formula, symmetry, case, theory, remark, result, lab value
AlHf2MgNi4, P-3m1, +0.5% biaxial strain in the (10-10) plane, mBEEF, -, mean density of states in a window of roughly ±0.2 eV centred on EF 0.598 states/eV per atom, -
Ge7Si3, I-4m2, +2.4% uniaxial strain along [100], r2SCAN, -, "strain energy Es 5.455 meV/atom; σ (uniaxial, tension positive) 3.409 GPa", -
Cs2BaF4, I4/mmm, -, r2SCAN, -, heat of formation -3.4 eV per atom, -
RhSc, P4/mmm, -, PET-OMat-S (machine-learned potential), -, bulk elastic modulus 135 GPa, -
Al4HfZr, F-43m, -, r2SCAN, -, theoretical Eg 0.0 eV, -
B3In2N5, I-4m2, at 2 GPa, r2SCAN, -, (V − V0)/V0 -0.795 %, -
Co3GaGe2, P6/mmm, -, PBEsol, -, heat of formation -0.3 eV per atom, -
lead(IV) fluoride, C2/c, -, vdW-DF-C09, doubtful: it includes the strain energy of another functional's geometry, heat of formation -1.9 eV per atom, "PbF4 (I4/mmm): formation enthalpy -225.1 kcal/mol (single crystal, 298 K)"
BaCaRuBO6, F-43m, -, PBEsol, not the ground state, mean density of states in a window of roughly ±0.2 eV centred on EF 0.524 states/eV per atom; near-EF spin polarization -6.07 %; maximum spin magnetic moment on a single atom 0.574 μ_B, -
ZrTi6C2N5, Cm, -3% uniaxial strain along [010], r2SCAN, -, d_max from Ti to its first coordination shell 2.290 Å; mean transverse normal strain 0.624 %, -
TaW4, I4/m, -, HSE06, -, bulk elastic modulus 304 GPa, -
Ga2GeO6Zn, P-6m2, on the lattice of ZnIn2GeO6, r2SCAN, -, mean nearest-neighbour distance 1.948 Å; average distance from the Ga site to its 6 nearest neighbors 2.186 Å, -
Sr2Au3AlSi4, P-4m2, -, SevenNet-l3i5 (machine-learned potential), -, elastic constant C44 24.50 GPa; ν (Hill average) 0.383; longitudinal acoustic velocity (polycrystalline average) 3.947 km/s; aggregate shear-wave velocity VS 1.717 km/s; Debye temperature from elastic constants 211.6 K, -
Cr7Ni, Im-3m, -, r2SCAN, doubtful, average volume per atom 13 Å^3/atom, -
AlK2O6Ta, Fm-3m, "-4.5% uniaxial strain along [001], other dimensions held", PBEsol, -, "mean density of states in a window of roughly ±0.2 eV centred on EF 0.595 states/eV per atom; strain energy Es 26.42 meV/atom; σ (uniaxial, tension positive) -17.40 GPa", -
K3AlF6, R-3, -, PBEsol, -, theoretical Eg 6.6 eV, -
C4H16Cl4FeN2, P21/c, at 0.5 GPa, HSE06+D3(BJ), -, maximum spin magnetic moment on a single atom 3.595 μ_B, -
AgAs2Ca, P4/nmm, -, SOGGA, -, average volume per atom 20 Å^3/atom, -
BaLi2O2, I41/amd, -, HSE06, -, theoretical smallest valence-to-conduction band gap at the same k-point 4.224 eV, -
Al2Fe2Y, I4/mmm, spins ferromagnetic, r²SCAN-L, doubtful: it includes the strain energy of another functional's geometry, heat of formation -0.2 eV per atom, -
NbV3Mo2Si2, Pmm2, +1.5% uniaxial strain along [010], rev-vdW-DF2, -, mean density of states in a window of roughly ±0.2 eV centred on EF 0.707 states/eV per atom, -
RuSc4, R-3m, -, PBEsol, without LO-TO splitting, top zone-centre optical mode 272 cm⁻¹, -
H6NaPbRh, F-43m, -, PBEsol, -, heat of formation -0.1 eV per atom, -
Co4FePt6Zn, Pmm2, -, PBEsol, -, theoretical Eg 0.0 eV, -
AlGaTi10Zn8, I4/mmm, -, r²SCAN+SOC, -, heat of formation -0.3 eV per atom, -
Al2GaIn3Sb6, Pm, -, HSE06, -, cell length a 7.785 Å; b lattice parameter 4.484 Å; c-axis length 11.00 Å; density 5.186 g/cc; mean nearest-neighbour distance 2.719 Å, -
AlAsIn4N4, I-4m2, -, MACE-MPA-0 (machine-learned potential), -, elastic constant C44 3.65 GPa; ν (Hill average) 0.436; Vickers hardness (empirical model) 2.047 GPa, -
AlMo, Pmma, -, PBEsol, -, theoretical Eg 0.0 eV, -
CoHf4Zr, P4/mmm, +2.4% uniaxial strain along [001], PBEsol, -, "mean density of states in a window of roughly ±0.2 eV centred on EF 1.065 states/eV per atom; strain energy Es 3.061 meV/atom; σ (uniaxial, tension positive) 1.956 GPa", -
AgCo4Pd, P4/mmm, -, PBEsol, -, average volume per atom 12 Å^3/atom, -
NaBiHf2O6, C2/m, -, PBEsol, without LO-TO splitting, top zone-centre optical mode 759 cm⁻¹, -
Hg2Zn3S3Te2, R3m, -, MACE-MPA-0 (machine-learned potential), -, Voigt–Reuss–Hill shear modulus 17.46 GPa; VRH Young's modulus 46.51 GPa; elastic constant C11 67.65 GPa; elastic constant C12 35.63 GPa; elastic constant C13 28.65 GPa; elastic constant C33 95.78 GPa, -